crystal & symmetry & system & method & remark & result \\
\hline
ordered Hf₀.₅Zr₀.₅O₂ & Pc, #7 & pair made of a La atom occupying a Zr lattice site and a C atom occupying an O lattice site (LaZr–CO), polar orthorhombic phase, Hf and Zr in alternate (001) planes, charge -1, on the O site with 2 Hf at 2.13 to 2.25 Å and 2 Zr at 2.13 to 2.26 Å, atom: Zr with 6 O at 2.04 to 2.30 Å and 1 C at 2.13 Å, 2.1 Å from the defect & HSE06 ΔSCF on r2SCAN geometries & such values missed their lab check, which had only other elements & ΔEB(Zr 3d) relative to the perfect crystal -1.29 eV \\
alpha-Al₂O₃ & - & pair made of a Zr atom occupying an Al lattice site and a Zn atom occupying an Al lattice site (ZrAl–ZnAl), charge 0, atom: Zr with 6 O at 2.03 to 2.07 Å, part of the defect & PBEsol ΔSCF on r2SCAN geometries & such values missed their lab check, which had only other elements & Zr 3d XPS chemical shift vs. Zr on the Al site (q = +1) -0.73 eV \\
tetragonal ZrSiO₄ & I4₁/amd, #141 & pair made of a vacant O site and a La atom occupying a Zr lattice site (VO–LaZr), charge -1, atom: Zr with 7 O at 2.09 to 2.28 Å, 2.3 Å from the defect & r2SCAN ΔSCF & such values missed their lab check, which had only other elements & ΔEB(Zr 3d) relative to the perfect crystal -0.80 eV; initial-state term of ΔEB(Zr 3d) (defective minus perfect crystal) -0.43 eV; final-state contribution to the Zr 3d core-level shift relative to the perfect crystal -0.37 eV \\